Calculated properties

DFT-PBEsol predicts that NaS (Pm-3m) has an electronic density of states near the Fermi level (within about 0.2 eV) of 0.864 states/eV per atom, a mean Fermi speed of 5.148 10⁵ m/s and an energy relative to the P63/mmc phase of 356.6 meV atom⁻¹.

DFT (LDA) gives ZrSiTe (P4/nmm) an electronic density of states near the Fermi level (within about 0.2 eV) of 0.251 states/eV per atom.

DFT (r2SCAN) predicts that Ag2SeP (R-3m) has an electronic density of states near the Fermi level (within about 0.2 eV) of 0.465 states/eV per atom and a mean Fermi speed of 7.473 10⁵ m/s.

DFT (r2SCAN) predicts that LaIr3Si2 (P6/mmm) (-3% biaxial strain in the (0001) plane, other dimensions held) (remark: doubtful) has an electronic density of states near the Fermi level (within about 0.2 eV) of 0.308 states/eV per atom.